* β-Ga2O3 (space group C2/m) doped with 1.6×10²¹ cm⁻³ La (4.17% substitution on the Ga sublattice), periodic supercell, dopant charge state q = 0, site next to 6 O, undoped r2SCAN cell parameters, site point group m, SOC not included: HSE06 on r2SCAN geometries (remark: not checked against measurements; other states lie between the host-like edges) energy separation of filled and empty bands in the doped crystal at the calculated k-points 4.173 eV
* hexagonal SiC (4H, P6₃mc) with 3.0×10²¹ Te atoms/cm³ occupying 6.25% of the C positions, neutral dopant in a periodic supercell, hexagonal site with 4 Si neighbors, undoped r2SCAN lattice parameters, 3m site symmetry, without SOC: HSE06 on r2SCAN geometries (remark: not checked against measurements; another form is close in energy, and other methods may prefer it) energy separation of filled and empty bands in the doped crystal at the calculated k-points 0.894 eV
* In2O3 (Ia-3) with Nb on 3.12% of the In sites (9.5×10²⁰ cm⁻³), periodic array of neutral dopants, site beside 6 O, at the undoped r2SCAN lattice, site symmetry 2, no spin-orbit coupling: HSE06 on r2SCAN geometries (remark: not checked against measurements; another form is close in energy, and other methods may prefer it; its carriers just fill a band of the ordered array, and might be free in a random alloy) energy separation of filled and empty bands in the doped crystal at the calculated k-points 0.077 eV
* cubic In2O3 (space group Ia-3) in which Ga replaces 1.56% of the In atoms (4.8×10²⁰ cm⁻³), ordered neutral dopants, site CN = 6 (O neighbors), undoped-host lattice (r2SCAN), site sym. -3, w/o SOC: LAK on r2SCAN geometries (remark: not checked against measurements; another form is close in energy, and other methods may prefer it) energy separation of filled and empty bands in the doped crystal at the calculated k-points 1.898 eV
* 2H-WSe2 (P63/mmc) substitutionally doped with rhenium to 6.7×10²⁰ cm⁻³ (4.17% of the tungsten sites), bulk layered crystal, periodic array of neutral dopants, at the undoped r2SCAN+rVV10 lattice, site symmetry mm2, no spin-orbit coupling: LAK on r2SCAN+rVV10 geometries (remark: not checked against measurements; another form is close in energy, and other methods may prefer it; other states lie between the host-like edges) energy separation of filled and empty bands in the doped crystal at the calculated k-points 0.304 eV
* Si3Ge (P-4m2) doped with tin to 2.5×10²⁰ cm⁻³ (0.694% of the silicon sites), ordered alloy, periodic array of neutral dopants, site beside 2 Si and 2 Ge, at the undoped r2SCAN lattice, site symmetry mm2, no spin-orbit coupling: TASK on r2SCAN geometries (remark: not checked against measurements; another form is close in energy, and other methods may prefer it) energy separation of filled and empty bands in the doped crystal at the calculated k-points 0.742 eV
* Ge (Fd-3m) doped with 1.85 at.% substitutional C (8.1×10²⁰ cm⁻³), neutral dopants on a regular lattice, r2SCAN cell of the dopant-free crystal, SOC off, L valley used for the CBM: TASK on r2SCAN geometries (remark: not checked against measurements; other states lie between the host-like edges; the doped cell is a semimetal) energy separation of filled and empty bands in the doped crystal at the calculated k-points 0.000 eV
* N-doped diamond (Fd-3m) with [N] = 1.4×10²¹ cm⁻³ (0.781 at.% on C sites), non-SOC calculation, ordered array of charge-neutral dopants, undoped r2SCAN cell parameters, dopant point group 3m: r2SCAN (remark: not checked against measurements; other states lie between the host-like edges) energy separation of filled and empty bands in the doped crystal at the calculated k-points 1.377 eV
* hexagonal SiC (4H, P6₃mc) with 1.0×10²¹ Sn atoms/cm³ occupying 2.08% of the Si positions, neutral dopant in a periodic supercell, hexagonal site with 4 C neighbors, undoped r2SCAN lattice parameters, 3m site symmetry, without SOC: r2SCAN (remark: not checked against measurements; another form is close in energy, and other methods may prefer it) energy separation of filled and empty bands in the doped crystal at the calculated k-points 2.586 eV
* SiGe (F-43m) with C on 3.7% of the Si sites (8.7×10²⁰ cm⁻³), ordered alloy, periodic array of neutral dopants, at the undoped r2SCAN lattice, no spin-orbit coupling: HSE06 on r2SCAN geometries (remark: not checked against measurements; other states lie between the host-like edges) energy separation of filled and empty bands in the doped crystal at the calculated k-points 0.598 eV
* β-Ga2O3 (C2/m) with Al on 8.33% of the Ga sites (3.2×10²¹ cm⁻³), periodic array of neutral dopants, site beside 6 O, at the undoped r2SCAN lattice, site symmetry m, no spin-orbit coupling: r2SCAN (remark: not checked against measurements; another form is close in energy, and other methods may prefer it) energy separation of filled and empty bands in the doped crystal at the calculated k-points 3.020 eV
* 2H-MoTe2 (P63/mmc) substitutionally doped with phosphorus to 5.4×10²⁰ cm⁻³ (2.08% of the tellurium sites), bulk layered host at its undoped r2SCAN+rVV10 lattice constants, regularly spaced neutral dopants, without spin-orbit effects: LAK on r2SCAN+rVV10 geometries (remark: not checked against measurements; its carriers are neither clearly free nor bound) energy separation of filled and empty bands in the doped crystal at the calculated k-points 0.131 eV
* Si (Fd-3m) with C on 1.85% of the Si sites (9.2×10²⁰ cm⁻³), periodic array of neutral dopants, at the undoped r2SCAN lattice, no spin-orbit coupling: HSE06 on r2SCAN geometries (remark: not checked against measurements; other states lie between the host-like edges) energy separation of filled and empty bands in the doped crystal at the calculated k-points 0.931 eV
* SnO2 (tetragonal, P42/mnm) with 4.17% Bi occupancy of the Sn site (1.1×10²¹ cm⁻³), regularly spaced neutral dopants, constrained to the pristine r2SCAN cell, no SO coupling: TASK on r2SCAN geometries (remark: not checked against measurements; its carriers are neither clearly free nor bound) energy separation of filled and empty bands in the doped crystal at the calculated k-points 0.129 eV